First-principles data

Compound  Symmetry  Case  Theory  Remark  Result
orthorhombic BaCaZnP2  Cmc2_1  Li_{Zn} defect, at the defect's most favorable μ limit  r2SCAN+rVV10 with HSE06 band edges  -  formation energy with Fermi level at valence band top (charge 0) 0.70 eV; formation energy with Fermi level at valence band top (charge -1) 0.73 eV
orthorhombic ZrMnSi2  Immm  (103) facet, terminated by a half-occupied layer of ZrSi2, with a half-occupied layer of Mn, a half-occupied layer of ZrSi2 and 2 Si beneath  r2SCAN  -  work function 4.08 eV
trigonal Ce2N2Se  P-3m1  (10-10) facet, terminated by a half-occupied layer of Se, with CeN beneath  r2SCAN  -  surface energy 1.07 J/m²
KLi4NbO5  P-1  K vacancy  HSE06  further charges may be stable  transition level above valence band (0/-1) 0.67 eV; transition level below conduction band (0/-1) 4.93 eV
CuPt-ordered GaAlAs2  R3m  C on As's site, site 3a at 0 0 0.12, in the growth that favours it most  r2SCAN with HSE06 band edges  -  formation energy with Fermi level at valence band top (charge 0) 1.91 eV; formation energy with Fermi level at valence band top (charge -1) 1.95 eV
orthorhombic Co3B  Pnma  (010) facet, Co-terminated, with Co beneath  r2SCAN  -  work function 4.58 eV
SnTa2O6  C2/c  Sn migration by the interstitial mechanism, charge: 2, path: the easiest  HSE06 on a learned potential's paths  -  migration barrier 0.79 eV
Ba3Sc(CO3)F7  Cmcm  (010) surface, ending in Sc over 4 F and 2 Ba, from the bulk band edges  r2SCAN  -  electron affinity 0.40 eV
SrBi2O6  P-31m  Sr migration by the interstitial mechanism, charge: 2, path: the easiest  HSE06 on a learned potential's paths  -  migration barrier 0.97 eV
tetragonal Li4UO5  I4/m  V_{O} defect, 8h site at (0.09, 0.71, 0)  r2SCAN with HSE06 band edges  further charges may be stable  emission width at 300 K (hole capture at charge +1) 0.65 eV
BN0.969P0.031  F-43m  random alloy  r2SCAN  -  formation energy -1.22 eV per atom
SrGa4  I4/mmm  (001) surface, ending in half a plane of Sr over Ga  r2SCAN  -  surface energy 1.02 J/m²
triclinic Sr3Ga4O9  P-1  V_{O} defect, Wyckoff position 2i (0.3, 0.64, 0.91)  DD-RSH-CAM  further charges may be stable  transition level above valence band (+2/0) 4.13 eV; transition level below conduction band (+2/0) 2.62 eV
baddeleyite (ZrO2)  -  F_{O}–Al_{Zr} pair  HSE06  -  binding energy (positive if they attract) (Al_Zr(0) + F_O(+1) → Al_Zr–F_O(+1)) 0.19 eV; binding energy (positive if they attract) (Al_Zr(-1) + F_O(+1) → Al_Zr–F_O(0)) 0.65 eV
monoclinic K2AgAs3Se6  P2_1/c  N_{Se} defect, at (0.22, 0.09, 0.92) on a 4e lattice site  r2SCAN+rVV10 with HSE06 band edges  -  zero phonon line (electron capture at charge 0) 1.52 eV; relaxation energy (electron capture at charge 0) 0.16 eV; mean phonon energy (electron capture at charge 0) 26 meV; lower bound on the Huang Rhys factor (electron capture at charge 0) 6.0; classical barrier to nonradiative capture (electron capture at charge 0) 2.88 eV; emission peak if radiative (electron capture at charge 0) 1.36 eV
monoclinic Mo4O11  Pc  -  r2SCAN+U  -  density 4.00 g/cm³
monoclinic LaVOSe2  C2/m  (100) facet, O-terminated, with La beneath and, on the other side, Se-terminated, with Se and 2 V beneath  r2SCAN  -  mean surface energy 0.85 J/m²; mean tensile surface stress averaged over directions 0.4 N/m
Cd2Si2AsP3  C2  P vacancy, site 4c at 0.25 0.24 0.3, in the growth that favours it most  r2SCAN with HSE06 band edges  further charges may be stable  formation energy with Fermi level at valence band top (charge +3) 1.34 eV; formation energy with Fermi level at valence band top (charge +2) 1.48 eV; formation energy with Fermi level at valence band top (charge +1) 1.54 eV; formation energy with Fermi level at valence band top (charge 0) 2.34 eV; formation energy with Fermi level at valence band top (charge -1) 3.32 eV; formation energy with Fermi level at valence band top (charge -2) 5.26 eV
MgCdSi2As4  I-4  Cd vacancy, in the growth that favours it most  r2SCAN with HSE06 band edges  -  formation energy with Fermi level in mid gap 1.30 eV
orthorhombic YCuS2  Pnma  S_{i} defect, at the defect's most favorable μ limit  r2SCAN with HSE06 band edges  further charges may be stable  formation energy with Fermi level at valence band top (charge 0) 1.32 eV; formation energy with Fermi level at valence band top (charge -2) 4.84 eV
tetragonal SrMgGa3  I-4m2  (112) facet, Ga-terminated, with SrMgGa beneath  r2SCAN  -  outer atoms move out from slab middle (Ga) -0.14 Å
monoclinic MgGa2V3O8  C2/m  (001) facet, terminated by a half-occupied layer of Mg, with Ga beneath, from the bulk band edges  HSE06  -  electron affinity 2.80 eV
thortveitite-type In2Si2O7  -  (010) facet, In-terminated, with 2 O beneath  r2SCAN  -  outer atoms move out from slab middle (In) -0.27 Å
SmTl3  Pm-3m  (111) surface, ending in SmTl3 over SmTl3  r2SCAN  -  tensile surface stress averaged over directions 1.5 N/m